DFT results

- wurtzite AlN (P63mc), Hf on Al's site next to interstitial H, charge -1, spin 1/2, about C1 symmetry, nucleus: Al with 4 N at 1.87 to 1.90 Å, 5.38 Å from the atom with the most spin: HSE06 (remark: the isotropic part lacks core polarization) isotropic ²⁷Al hyperfine coupling a 31.3 MHz, axial ²⁷Al hyperfine coupling b (A∥ = a + 2b) 1.24 MHz
- corundum (Al2O3), C incorporated on the O sublattice complexed with C incorporated on the O sublattice (C_O–C_O), charge +1, spin 1/2, about C1 symmetry, nucleus: Al with 5 O at 1.86 to 1.98 Å and 1 C at 2.04 Å, 2.04 Å from the atom with the most spin: PBEsol on HSE06 geometries (remark: the isotropic part lacks core polarization) isotropic ²⁷Al hyperfine coupling a 74.2 MHz, axial ²⁷Al hyperfine coupling b (A∥ = a + 2b) 5.55 MHz